First-principles data

Within DFT-PBE, Sc6TaNbO14 (space group C2) (remark: doubtful: the cell and its end members may not have kept one structure) is found to have an energy of mixing from Sc3TaO7 and Sc3NbO7 in the C2221 structure of -0.130 meV/atom.